HSE06 ΔSCF on r²SCAN geometries predicts that an In atom (neighbours O at 2.06, 2.11, 2.14, 2.15 and 2.19 Å; nearest metal Zn at 3.12 Å) in amorphous indium gallium zinc oxide with an atomic ratio of In:Ga:Zn = 5:1:6 (quenched structure 5, no defects) (remark: not checked against measurements; a learned potential made the glass) has a core-electron binding energy shift ΔCEBE of In 3d from the In mean in the defect-free film of -0.13 eV.

r²SCAN ΔSCF predicts that an In atom (with a share of the trapped electrons; neighbours O at 2.09, 2.22, 2.30 and 2.34 Å; nearest metal In at 2.80 Å; 4.23 Å from the defect) at interstitial H (charge -1; as a hydroxyl; nearest metals In at 2.5 Å, In at 2.5 Å, In at 2.6 Å, In at 2.8 Å and Ga at 3.0 Å) in amorphous oxide of In and Ga in the atomic ratio 1:1 (remark: not checked against measurements; a learned potential made the glass; metals trap two of the electrons, and in HSE06 such forms are almost never as stable as charge +1; includes a lasting rearrangement of the glass; without the cell's charged background, about 0.2 eV higher per unit of positive charge) has a core-electron binding energy shift ΔCEBE of In 3d from the In mean in the defect-free film of 0.03 eV.

LAK ΔSCF on r²SCAN geometries gives an In atom (with a share of the trapped electrons; neighbours O at 2.16, 2.17, 2.22, 2.26 and 2.30 Å; nearest metal In at 3.03 Å; 1.9 Å from the defect) at an O vacancy with one H 2.4 Å away (charge -1; as H on metal; the missing O was bonded to 3 In and 1 Ga; the metals nearest to the vacant site are Ga at 1.4 Å, In at 1.9 Å, In at 2.1 Å, In at 2.5 Å and Ga at 3.4 Å) in amorphous InGaZnO4 (remark: not checked against measurements; a learned potential made the glass; it may ionize in a larger cell; metals trap two of the electrons, and in HSE06 such forms are almost never as stable as charge +1; without the cell's charged background, about 0.2 eV higher per unit of positive charge) a core-electron binding energy shift ΔCEBE of In 3d from the In mean in the defect-free film of -0.32 eV.

PBEsol ΔSCF on r²SCAN geometries gives the complex formed by a phosphorus-on-indium antisite defect and carbon replacing phosphorus (PIn–CP) in zinc-blende InP (charge +1, atom: In with 1 C at 2.36 Å and 3 P at 2.57 to 2.63 Å, 2.4 Å from the defect) (remark: such values missed their lab check, which had only other elements; one k-point can split like atoms by about 0.3 eV) a ΔBE(In 3d) vs. defect-free bulk of 0.28 eV.

PBEsol ΔSCF on HSE06 geometries gives an In atom (bonded to 4 O at 2.12 to 2.16 Å and 1 S at 2.55 Å; bonded to the added S; 0.7 Å into the amorphous Al2O3 from the interface) at an O vacancy with added S (charge 0; 1.6 Å into the amorphous InGaZnO4 from the interface) in a stack of amorphous InGaZnO4 capped with amorphous Al2O3 (remark: atoms' shifts narrowly missed their lab check; one small model of the interface; the band offset between the layers probably has the wrong sign) a ΔBE(In 3d) vs. the interior mean of defect-free amorphous InGaZnO4 of 0.14 eV, an initial-state contribution to the In 3d core-level shift relative to the mean line position inside defect-free amorphous InGaZnO4 of 0.12 eV and an In 3d final-state shift, referenced to the mean peak position in the interior of the pristine amorphous InGaZnO4 of 0.02 eV.

PBEsol ΔSCF on HSE06 geometries gives an In atom (bonded to 4 O at 2.02 to 2.19 Å and 1 N at 2.28 Å; bonded to the added N; 0.1 Å into the amorphous InGaZnO4 from the interface) at an O vacancy with added N (charge +1; 0.3 Å into the amorphous InGaZnO4 from the interface) in a stack of amorphous InGaZnO4 capped with amorphous SiO2 (remark: atoms' shifts narrowly missed their lab check; one small model of the interface; includes a wider rearrangement of the stack) a ΔBE(In 3d) vs. the interior mean of defect-free amorphous InGaZnO4 of 0.40 eV, an initial-state contribution to the In 3d core-level shift relative to the mean line position inside defect-free amorphous InGaZnO4 of 0.29 eV and an In 3d final-state shift, referenced to the mean peak position in the interior of the pristine amorphous InGaZnO4 of 0.11 eV.

LAK ΔSCF on r²SCAN geometries gives the metal atom (of those within 4 Å) whose 1s level changes most at interstitial H (charge +1) in amorphous indium gallium zinc oxide with an atomic ratio of In:Ga:Zn = 2:1:2 (remark: not checked against measurements; a learned potential made the glass; without the cell's charged background, about 0.2 eV higher per unit of positive charge; some sites include a lasting rearrangement of the glass) an In 3d ⟨ΔEb⟩ over 12 In sites (zero at the mean In binding energy of the film without defects) of 0.31 eV, a lowest In 3d binding energy shift among 12 In sites with respect to the In average in the defect-free film of -0.10 eV, a highest In 3d core-level shift among 12 In sites, relative to the mean In 3d binding energy of the defect-free film of 0.67 eV, a site-averaged In 3d CLS in 5-fold oxygen coordination (6 sites, site BE minus mean In BE in the defect-free film) of 0.38 eV and a site-averaged In 3d CLS in 6-fold oxygen coordination (5 sites, site BE minus mean In BE in the defect-free film) of 0.16 eV.

r²SCAN ΔSCF gives an In atom (with a share of the trapped electrons; neighbours O at 2.08, 2.15, 2.37 and 2.37 Å; nearest metal In at 2.86 Å; 4.79 Å from the defect) at interstitial H (charge -1; as a hydroxyl; nearest metals Ga at 2.5 Å, Ga at 2.5 Å, Ga at 2.5 Å, Ga at 2.6 Å and In at 2.8 Å) in amorphous In-Ga oxide (In:Ga = 1:2) (remark: not checked against measurements; a learned potential made the glass; metals trap two of the electrons, and in HSE06 such forms are almost never as stable as charge +1; includes a lasting rearrangement of the glass; without the cell's charged background, about 0.2 eV higher per unit of positive charge) a core-electron binding energy shift ΔCEBE of In 3d from the In mean in the defect-free film of -0.40 eV.

LAK ΔSCF on r²SCAN geometries predicts that an In atom (with a share of the trapped electrons; neighbours O at 2.14, 2.17, 2.21 and 2.39 Å; H at 2.30 Å; nearest metal Zn at 2.88 Å; 1.89 Å from the defect) at an O vacancy with one H 2.6 Å away (charge -1; as H on metal; the missing O was bonded to 2 In and 2 Zn; the metals nearest to the vacant site are Zn at 1.6 Å, In at 1.9 Å, In at 2.1 Å, Zn at 2.5 Å and Zn at 3.5 Å) in amorphous indium gallium zinc oxide with an atomic ratio of In:Ga:Zn = 2:1:1 (remark: not checked against measurements; a learned potential made the glass; metals trap two of the electrons, and in HSE06 such forms are almost never as stable as charge +1; without the cell's charged background, about 0.2 eV higher per unit of positive charge) has a core-electron binding energy shift ΔCEBE of In 3d from the In mean in the defect-free film of 0.03 eV.

r²SCAN ΔSCF gives an In atom (with a share of the trapped electrons; neighbours O at 2.14, 2.22, 2.27 and 2.36 Å; nearest metal In at 2.84 Å; 1.84 Å from the defect) at an O vacancy holding one H (charge -1; as H on metal; the missing O was bonded to 2 In and 1 Ga; nearest metals In at 1.8 Å, In at 1.8 Å, Ga at 2.1 Å, In at 3.1 Å and Ga at 3.2 Å) in amorphous indium gallium zinc oxide with an atomic ratio of In:Ga:Zn = 4:2:3 (remark: not checked against measurements; a learned potential made the glass; it may ionize in a larger cell; metals trap two of the electrons, and in HSE06 such forms are almost never as stable as charge +1; without the cell's charged background, about 0.2 eV higher per unit of positive charge) a core-electron binding energy shift ΔCEBE of In 3d from the In mean in the defect-free film of -0.16 eV.

LAK ΔSCF on r²SCAN geometries gives an In atom (with a share of the trapped electrons; neighbours O at 2.09, 2.10, 2.22 and 2.22 Å; nearest metal Ga at 2.70 Å; 3.15 Å from the defect) at interstitial H (charge -1; as a hydroxyl; nearest metals Ga at 2.3 Å, In at 2.3 Å, In at 2.6 Å, In at 2.9 Å and Ga at 2.9 Å) in amorphous In-Ga-Zn oxide (In:Ga:Zn = 3:2:1) (remark: not checked against measurements; a learned potential made the glass; it may ionize in a larger cell; metals trap two of the electrons, and in HSE06 such forms are almost never as stable as charge +1; without the cell's charged background, about 0.2 eV higher per unit of positive charge) a core-electron binding energy shift ΔCEBE of In 3d from the In mean in the defect-free film of -0.76 eV.

HSE06 ΔSCF on r²SCAN geometries gives an In atom (neighbours O at 2.03, 2.07, 2.15, 2.22 and 2.37 Å; nearest metal In at 3.24 Å; 2.33 Å from the defect) at an O vacancy (charge +2; the missing O was bonded to 3 In; nearest metals In at 2.3 Å, In at 2.7 Å, In at 2.8 Å, Zn at 2.9 Å and Zn at 3.0 Å) in amorphous oxide of In and Zn in the atomic ratio 2:1 (remark: not checked against measurements; a learned potential made the glass; includes a lasting rearrangement of the glass; without the cell's charged background, about 0.2 eV higher per unit of positive charge) a core-electron binding energy shift ΔCEBE of In 3d from the In mean in the defect-free film of 0.26 eV.